Calculated properties

Q: What does GGA-PBEsol give for MgSn<sub>2</sub>TeO<sub>6</sub> (Fm-3m, cubic) (lattice fixed to that of MgPb<sub>2</sub>TeO<sub>6</sub>)?
A: The m<sub>h</sub>* (harmonic average over directions) is 0.557 mₑ.